Computed values

[GFN1-xTB (tight binding)] Ga5As4Bi (space group Imm2, No. 44): volume = 26.5 Å³/atom
[LDA] CsRb3H4Po4 (space group Imm2, No. 44): density of states N(E) averaged over approximately E_F ± 0.4 eV = 0.428 states/eV per atom
[r2SCAN+rVV10] hexagonal boron nitride, shear strain of +4.5% between the [1-100] and [0001] directions: lowest q = 0 optical phonon frequency ν_opt (minus sign if imaginary) = 49.95 1/cm
[r2SCAN+D3(BJ)] ordered In0.5Ga0.5Te (space group P3m1, No. 156), -1.2% (0001) biaxial strain (remark: without LO-TO splitting): ω_max(Γ) = 252 1/cm
[PET-OMAD-S+D3(BJ) (machine-learned potential)] Ag2Zn2AlGaTe6 (space group P1, No. 1): B_0 = 53 GPa
[r²SCAN] AgSiF6 (space group P-1, No. 2): volume = 12.1 Å³/atom
[PET-OMAD-S (machine-learned potential)] Ta3Ga3B (space group Imm2): frequency of the highest optical mode at Γ in the computed cell = 644.5 1/cm
[N12] Rh2PtIn (space group P4/mmm): volume = 15.4 Å³/atom
[PET-OMat-S (machine-learned potential)] Y2GaSi2 (space group P4/mbm, No. 127): B_0 = 82 GPa
[r²SCAN] Zr2MgAl (space group Cmmm, No. 65): computed bandgap energy = 0.00 eV
[r2SCAN+D3(BJ)] AgAlP2Se5S (space group P1, No. 1) (remark: without LO-TO splitting): ω_max(Γ) = 526 1/cm
[LDA] Mg5Ga (space group R32, No. 155): volume = 20.2 Å³/atom
[r2SCAN+rVV10] LaV2CoIr (space group Cmcm, No. 63): density of states N(E) averaged over approximately E_F ± 0.2 eV = 0.731 states/eV per atom
[PET-MAD-S 1.6+D3(BJ) (machine-learned potential)] CsRb2InI6 (space group R3, No. 146): E_form = -1.49 eV/atom
[r²SCAN] Heusler MnCo2Si (space group Fm-3m, No. 225), -1% (001) biaxial strain: density ρ = 7.735 g/cm3, average distance from each atom to its closest neighbor = 2.411 Å, minimum first-shell coordination distance d_min of Mn = 2.411 Å, maximum first-shell bond length around manganese = 2.411 Å, (001) out-of-plane strain = 1.080 %
[LAK] Pb2Cd2S3Se (space group R-3m, No. 166): average electron effective mass = 0.24 m_0